## Mg3Au2Zn (P4/mmm), neutral Au vacancy, 24-atom cell, from the pure elements
DFT-r2SCAN results
E_f: 1.32 eV